With r2SCAN meta-GGA, we obtain for In2Pt7MgP2 (space group No. 139) an electric field gradient Vzz at Mg of 0.11 ×10²¹ V/m², an asymmetry parameter η of the Mg EFG tensor of 0.00, an absolute value of the nuclear quadrupole coupling constant of magnesium of 0.537 MHz, a highest nuclear quadrupole resonance frequency of magnesium of 0.161 MHz, an electric field gradient Vzz at In of 3.24 ×10²¹ V/m² and an asymmetry parameter η of the In EFG tensor of 0.00.
With r2SCAN+U, we obtain for VAcAsO6 (space group No. 149) an electric field gradient Vzz at Ac of -22.0 ×10²¹ V/m², an asymmetry parameter η of the Ac EFG tensor of 0.00, an electric field gradient Vzz at V of -9.95 ×10²¹ V/m², an asymmetry parameter η of the V EFG tensor of 0.04, an absolute value of the nuclear quadrupole coupling constant of vanadium of 12.5 MHz and a highest nuclear quadrupole resonance frequency of vanadium of 2.68 MHz.
With r2SCAN meta-GGA, we obtain for Au3Sr2Ge (space group No. 25) an electric field gradient Vzz at Ge of 9.75 ×10²¹ V/m², an asymmetry parameter η of the Ge EFG tensor of 0.34, an absolute value of the nuclear quadrupole coupling constant of germanium of 46.2 MHz and a highest nuclear quadrupole resonance frequency of germanium of 7.63 MHz.
With r2SCAN meta-GGA, we obtain for BaMg2F7 (space group Cmmm) an electric field gradient Vzz at Ba of 12.3 ×10²¹ V/m², an asymmetry parameter η of the Ba EFG tensor of 0.43, an absolute value of the nuclear quadrupole coupling constant of barium of 70.1 MHz, a highest nuclear quadrupole resonance frequency of barium of 36.1 MHz, an electric field gradient Vzz at Mg of 1.50 ×10²¹ V/m² and an asymmetry parameter η of the Mg EFG tensor of 0.93.